Calculated properties

| compound | system | theory | remark | solution energy (taking up bixbyite Gd2O3 and giving off monoclinic HfO2) [eV per Gd] |
|---|---|---|---|---|
| free-standing (111) slab of polar orthorhombic (Pca21) HfO2 with 6 cation layers | P ∥ c, 1 × (OH⁻ at +P, H⁺ at −P), 2 Gd_Hf + 1 V_O per 45 Å² cell, dopants in the +P surface cation layer | LDA on r2SCAN+rVV10 geometries | not checked against measurements; includes a lasting rearrangement of the host | -1.028 |